KMn$_{3}$O$_{6}$ (C2/c, No. 15) was studied in Boltzmann equation in r2SCAN+U (remark: without scattering by spins), where its κ$_{lat}$ anisotropy ratio (max/min) at 300 K from BTE calculations using r2SCAN with a Hubbard U correction equals 12.12, its r2SCAN+U BTE phonon thermal conductivity κ$_{ph}$ in the direction of poorest heat conduction at 300 K equals 1.25 W/(m K) and its mean phonon thermal conductivity κ$_{ph}$ at 300 K calculated using r2SCAN with a Hubbard U correction equals 7.13 W/(m K).